Crystal	Symmetry	Case	Theory	Remark	Result
bare TiN(100)	-	reaction MoCl5 → MoCl5* (between the inhibitors) at a full inhibitor layer of methanethiol (bound by MeSH → CH3S* + ½ H2; 6.2 per nm²), less one molecule per cell,, 1.78 nm² cell, gas at 10 Pa	transition-state theory on optB88-vdW//r2SCAN+rVV10	not checked against measurements; from a constrained structure, not a true saddle; its electronic state is in doubt; the adsorbed precursor is ionized, so this holds only at about one per cell; the product can fall back, so it assumes a further step that takes 1 s; the top may be a constrained point on the way into the layer; with estimated vibrations	log10 of the net rate per site in s⁻¹, ignoring competing reactions (250 °C) 3.7; log10 of the net rate per site in s⁻¹, ignoring competing reactions (400 °C) -0.2; log10 of the net rate per site in s⁻¹, ignoring competing reactions (550 °C) -2.9
NbRh	P2/m	r2SCAN structure, axes b < a < c	PBEsol	the lattice has imaginary phonons at 295 K in one or more functionals	product ρλ of resistivity and mean free path (constant mean free path, from the conductivity's mean over directions) 7.71 ×10⁻¹⁶ Ω m²
low-k organosilicate glass (SiCOH) with a 2:3 CH3:Si ratio (Si27C18O45H54 supercell)	-	reaction Si-O + HBr → Si-Br + H-O of one molecule with one Si-O bond, at one 1.63 Å bond picked for a low transition state, with the attacked Si bonded to 3 O and 1 C, and the leaving O to 2 Si at an angle of 140° to the bond	r2SCAN+rVV10	not checked against measurements; the glass is a bond-switching model	energy of the molecule beside the bond before it reacts (relative to the free gas and the empty glass) -0.40 eV
*SiCl2F → *SiClF + *Cl on NiSi2(111) (Si-terminated)	-	-	harmonic transition-state theory on RPBE//rev-vdW-DF2	-	log10 of the forward rate constant in s⁻¹ (200 °C) 2.1; log10 of the forward rate constant in s⁻¹ (300 °C) 3.9; log10 of the forward rate constant in s⁻¹ (400 °C) 5.2; log10 of the backward rate constant in s⁻¹ (300 °C, per site at unit coverages) 4.5
4H-SiC	P63mc	F on C's site, 4H polytype, hexagonal (h) C site, charge -1, F relaxed off the site, no free-carrier scattering, 1e20 defects/cm³	r2SCAN + T-matrix and Boltzmann transport	this method missed its lab check on dopants that give free carriers; the defect's scattering is probably a little low	mean phonon-defect scattering rate from the force-constant change alone (2 THz) 0.63 ns⁻¹; mean phonon-defect scattering rate from the force-constant change alone (3 THz) 3.9 ns⁻¹; mean phonon-defect scattering rate from the force-constant change alone (4 THz) 18 ns⁻¹; mean phonon-defect scattering rate from the force-constant change alone (6 THz) 220 ns⁻¹; mean phonon-defect scattering rate from the force-constant change alone (8 THz) 170 ns⁻¹; mean phonon-defect scattering rate from the force-constant change alone (12 THz) 130 ns⁻¹
loss of one H from SiH2OC(CH3)(CHC(CH3)(O))* to form SiHOC(CH3)(CHC(CH3)(O))* and H* on cobalt (0001)	-	-	rev-vdW-DF2	this method missed its lab check; the barrier may be far too high, as the path may not begin at the reactant's lowest pose	activation barrier from the adsorbed reactant 0.33 eV
non-crystalline Al2O3 with 7.2 surface OH groups per square nanometer	-	reaction O-[C4H12NSi]* + AlMe2(OiPr) → O-AlMe(OiPr)* + [C4H12NSi]Me (AlMe2(OiPr) = isopropoxodimethylaluminium) at a full inhibitor layer of bis(dimethylamino)dimethylsilane (bound by SiMe2(NMe2)2 + H* → SiC4H12N* + C2H7N; 1.8 per nm²), 1.11 nm² cell, gas at 10 Pa	transition-state theory on HSE06-D3(BJ)//r2SCAN+rVV10	not checked against measurements; one patch of a glass that a learned potential made; the slab has a lower form; with estimated vibrations	log10 of the rate constant of the reaction from the adsorbed state in s⁻¹ (250 °C) -12.9
solid In(Me)3	-	molecular crystal, space group R3	rev-vdW-DF2	this method missed its lab check on differences between like compounds; probably too high, as the crystal has no thermal expansion or disorder; a very soft mode may overstate the entropy and pressure	sublimation entropy at 298 K and 1 bar 180 J/(mol K)
tetragonal (P42/nmc) ZrO2 with Si on 6.25% of the cation sites	-	clamped to the polar phase's (001) plane at -1% biaxial strain, in its own lowest orientation, one quasi-random Zr30Si2O64 cell	PBEsol	the same calculation in r2SCAN+rVV10 missed its lab check; the tetragonal cell is distorted, and is tetragonal only on average	energy relative to the polar Pca21 film -36.0 meV per formula unit
the reaction cyclo[C(CCH)CHCHCHCHCH]* → cyclo[C(CCH)CCHCHCHCH]* + H* on Mo(110) precovered with 10.7 O per nm²	-	1.12 nm² cell	rev-vdW-DF2	this method missed its lab check on clean surfaces' barriers; the layer rearranges into a higher form than its reference, and a lower one may exist; the layer rearranges into a lower form than its reference; the layer has a lower arrangement that the search missed	reverse activation barrier from the separately adsorbed products 1.05 eV
NiAl	Pm-3m	in compression along [100], other stresses relaxed	r²SCAN	-	distance between the Ni-Ni neighbours that the load stretches most (at 0% compressive strain) 2.860 Å; distance between the Ni-Ni neighbours that the load stretches most (at 0.8% compressive strain) 2.869 Å; distance between the Ni-Ni neighbours that the load stretches most (at 2% compressive strain) 2.883 Å; distance between the Ni-Ni neighbours that the load stretches most (at 4% compressive strain) 2.905 Å; distance between the Ni-Ni neighbours that the load stretches most (at 6% compressive strain) 2.928 Å; distance between the Ni-Ni neighbours that the load stretches most (at 8% compressive strain) 2.952 Å
trigonal PtBi2	P31m	r2SCAN structure	r²SCAN	without dispersion, so weakly bound layers or chains may lie too far apart	mean Fermi velocity 6.35 ×10⁵ m/s
Pd(110) surface carrying 7.0 adsorbed chlorine atoms per nm², with no termination before adsorption	-	0.86 nm² cell	r2SCAN+rVV10	its electronic state is in doubt; r2SCAN+rVV10's magnetism here may be an artefact	mean Bader charge (added Cl bonded to 2 Pd) -0.41 e; mean Cl-Pd bond length (added Cl bonded to 2 Pd) 2.400 Å
neutral Br atom interacting with a neutral Sr atom in vacuum	-	lowest electronic state found, head-on collision, by centre-of-mass energy	scalar-relativistic MP2	not checked against measurements	distance of closest approach (at 1000 eV) 0.625 Å; distance of closest approach (at 3000 eV) 0.4423 Å
an O vacancy holding one H in amorphous In-Ga-Zn oxide (In:Ga:Zn = 1:2:1)	-	charge +1, with H bonded to Ga at 1.60 Å, Zn at 1.99 Å, and 2.63 Å from the nearest O	r²SCAN	a learned potential made the glass; this method's wavenumbers just missed their lab check	highest harmonic wavenumber of H 1695 cm-1; Bader charge of H -0.41 e
perovskite SrTiO3 with 5 Ca for Sr in 8 formula units	-	one quasi-random cell, stress-free, space group Pm, pseudocubic axes a ≤ b ≤ c	LDA	the same calculation in PBEsol on the r2SCAN+rVV10 structure missed its lab check	optical permittivity along a 6.30; optical permittivity along b 6.23; optical permittivity along c 6.27